First-principles data

With r2SCAN, we obtain for intermetallic TiAuGa (space group R3m) a calculated density of 9.43 g cm⁻³, a decomposition energy (negative if stable) of 52 meV/atom and a cohesive energy of 4.09 eV per atom.

With r2SCAN, we obtain for CaGa2Al2Ti5N10 (space group P3m1) a calculated density of 4.88 g cm⁻³, a decomposition energy (negative if stable) of 45 meV/atom, a cohesive energy of 5.83 eV per atom and a total DOS at the Fermi energy of 0.25 per eV per atom.

Calculations on Ba3Al2TiO4(BO3)2F2 (space group Amm2) with r2SCAN yield an electronic dielectric permittivity ε_el (r2SCAN meta-GGA) of 3.43.

Calculations on Mg2SeS (space group P-4m2) with r2SCAN yield a magnetization M of 0.0 μB per atom.

Calculations on GaHfN2 (gallium hafnium nitride) (space group P3m1) with r²SCAN+rVV10 yield a calculated density of 9.61 g cm⁻³, a decomposition energy (negative if stable) of 430 meV/atom, a cohesive energy of 5.77 eV per atom and a total DOS at the Fermi energy of 0.41 per eV per atom.

Calculations on CsK8Br (cesium potassium bromide) (space group R-3m) with r2SCAN yield a ΔE_f of -0.4 eV per atom.

Calculations on Ti2NbTe6 (titanium niobium telluride) (space group P-31m) (spin-orbit: if heavy) with Eliashberg theory (on r²SCAN's linear response, with PBEsol's spin-orbit correction) yield a ξ_clean (r²SCAN, incl. spin-orbit coupling correction, if any) of 137 nm, a relative width of the superconducting gap distribution on the Fermi surface in r2SCAN, with any spin-orbit coupling correction of 61 % and an electron–phonon coupling constant times mean square phonon energy (r2SCAN, including any spin–orbit correction) of 109 meV².

With r2SCAN, we obtain for the (110) face of intermetallic VWTc2 (space group Fm-3m) an E_surf of 3.1 J m-2.

With r²SCAN+rVV10, we obtain for B3AsSe2 (space group R3m) a ΔE_f of -0.1 eV per atom.

With r2SCAN, we obtain for the (211) face of L12 Ni3Ge an E_surf of 2.1 J m-2.

With r2SCAN, we obtain for Cs2PbGe (space group I-4c2) a bulk modulus B of 12 GPa.

Calculations on B6O7N5H11 (space group P21) (gap: HSE06, wavelength: 589, thickness: 500) with r²SCAN with independent particles and HSE06's gap, at long wavelengths yield a long-wavelength refractive index (IPA) of 1.59 and an independent-particle birefringence Δn in the long-wavelength limit of 0.207.